Calculated properties

Formula & Space group & Case & Functional & Vacuum work function [eV] \\
\hline
Zr4GeP & P4/mcc & (100) surface, ending in Zr over Ge & DFT-r2SCAN & 2.8 \\